r²SCAN+SOC predicts that a neutral Ta antisite on the Mo site in Mo1 Nb1 P3 Ta1 in Cm (36-atom host supercell) has a density of states within about 0.4 eV of the Fermi energy of 0.337 states/eV per atom.

LDA predicts that VRuCoSi3 in R3m has a density of states within about 0.4 eV of the Fermi energy of 0.619 states/eV per atom.

HSEsol predicts that In1 Nb6 S8 in P3 has a density of states within about 0.4 eV of the Fermi energy of 0.178 states/eV per atom.

PBEsol gives a neutral Mn vacancy in MnAu7 in I4/mmm (32-atom cell) a density of states within about 0.4 eV of the Fermi energy of 0.378 states/eV per atom, a spin polarisation of the electronic states near the Fermi level of -8.58 %, a total magnetic moment per cell of 4.574 Bohr magnetons and a largest single-site spin moment (m$_{max}$) of 4.247 Bohr magnetons.

HSE06 gives a Cu substitutional on Ir in Ir4 Ni1 in C2/m (1 out of 24) a density of states within about 0.4 eV of the Fermi energy of 0.821 states/eV per atom.

r²SCAN gives an Al substitutional on Pt in L12 CrPt$_3$ in Pm$\bar{3}$m (1 out of 24) a density of states within about 0.4 eV of the Fermi energy of 0.929 states/eV per atom, a spin polarisation of the electronic states near the Fermi level of 57.28 % and a largest single-site spin moment (m$_{max}$) of 3.223 Bohr magnetons.

AM05 predicts that Ge2 Ir3 Si1 Ti3 in P$\bar{6}$2m has a density of states within about 0.4 eV of the Fermi energy of 0.706 states/eV per atom.

TM gives a Ca substitutional on Nb in Nb$_2$AlC MAX phase in P6$_3$/mmc (1 out of 16) a density of states within about 0.4 eV of the Fermi energy of 0.361 states/eV per atom.

r²SCAN predicts that Ag1 Au2 I4 in C2 has a density of states within about 0.4 eV of the Fermi energy of 0.666 states/eV per atom.

r²SCAN gives a Zr substitutional on Ti (next to 12 Mo and 2 Ti) in Mo13 Ti3 in Amm2 (1 out of 6) a density of states within about 0.4 eV of the Fermi energy of 0.604 states/eV per atom.

r²SCAN gives a neutral Hf monovacancy in C5 Hf2 Nb2 V1 in R$\bar{3}$m (40-atom host supercell) a density of states within about 0.4 eV of the Fermi energy of 0.299 states/eV per atom.

r²SCAN+rVV10 predicts that a Sn substitutional on Mn (next to 3 F and 3 S) in F2 Li1 Mn3 S4 in P$\bar{3}$m1 (1 out of 9) has a density of states within about 0.4 eV of the Fermi energy of 0.236 states/eV per atom, a spin polarisation of the electronic states near the Fermi level of 66.83 %, a total magnetic moment per cell of 33 Bohr magnetons and a largest single-site spin moment (m$_{max}$) of 4.401 Bohr magnetons.